Crystal	Symmetry	System	Method	Result	expt.
GaP	P4₂/mnm	temperature: 300, bands: hse06, carriers: holes, doping: 19	AMSET (r2SCAN's bands fitted to HSE06's, with spin-orbit coupling)	mobility of holes at 300 K by AMSET 162 cm²/(V s); mobility of holes at 300 K by AMSET along the second-best axis 193 cm²/(V s); share of polar phonons in the pure crystal's scattering of holes at 300 K 74 %; rate at which polar phonons scatter holes in the pure crystal at 300 K 12.3 per ps; mobility with 10¹⁹ holes per cm³ at 300 K by AMSET 72 cm²/(V s); conductivity with 10¹⁹ holes per cm³ at 300 K by AMSET 115 S/cm	GaP (F-43m): hole mobility 150 cm²/(V s) (298 K)
Mo₄P₃Te₂	R3̄m	-	r2SCAN+D4	density 7.54 g/cm³; energy above competing phases 148 meV/atom; states at Fermi level 0.39 per eV per atom	-
χ-Co₃W	-	-	r2SCAN, Reuss's bound at 300 K	Reuss bulk modulus at 300 K by r2SCAN 237.7 GPa	-
B₂S₄W	R3m	-	r2SCAN+rVV10	energy of formation -0.66 eV/atom	-
V2CrMnSi	P212121	-	DFT-r2SCAN	energy of formation -0.20 eV/atom	-
Ca₂GeLaN	P4/mbm	(100) slab	DFT-r2SCAN	surface energy 0.82 J/m2	-
CrLiO₆Te₂	I4̄2d	-	r2SCAN+U	volume 14.7 Å³/atom	-
LaFeGe2O7	P21/c	(10-2) surface	r2SCAN+U	surface energy 1.00 J/m2	-
MgTe₈	C2	temperature: 600, bands: hse06, carriers: holes, doping: 19	r2SCAN's bands fitted to HSE06's (with spin-orbit coupling)	band gap of the bands used, in HSE06 with spin-orbit coupling 0.85 eV	-
AuPO4	C2/c	-	DFT-r2SCAN	bulk modulus 33 GPa	-
MgNiO₂	P4/mmm	temperature: 300	r2SCAN+U	share of the heat-carrying phonons' scattering that is by four-phonon collisions at 300 K by the Boltzmann equation in r2SCAN+U 7.0 %; free path beyond which half of the heat is carried at 300 K by the Boltzmann equation in r2SCAN+U 282.3 nm	-
CsHo₂Te₃	P6₃/mmc	-	DFT-r2SCAN	shear modulus 21 GPa; Young's modulus 54 GPa	-
In3AlF6	R-3	(10-11) surface	DFT-r2SCAN	ionization energy 5.27 eV	-
Cs₃Na₂O₈TlV₂	Pm	(010) slab	DFT-r2SCAN	surface energy 0.38 J/m2	-
PtS₄Sn	P2/m	-	TASK	calculated excess of the least direct gap over the band gap in TASK 0.35 eV	-
Sn2PSe	R-3m	-	DFT-r2SCAN	contrast of the reflectance between polarisations at 633 nm 1 points; mean ε2 of the transitions between bands from 800 to 2500 nm 4.0; mean absorption of a small sphere in water from 700 to 1350 nm 5.5 μm² per μm³; mean absorption of a small sphere in water from 400 to 700 nm 8.3 μm² per μm³	-